DFT results

r²SCAN predicts that AlGa2P2Sb in Cm (-2% biaxial strain in the (100) plane) has a longest Sb–X distance (X = first-shell neighbor) of 2.642 Å.
SevenNet-l3i5 (machine-learned potential) gives Li5InO4 in P2/m (remark: without LO-TO splitting) a top zone-centre optical mode of 598 cm^-1.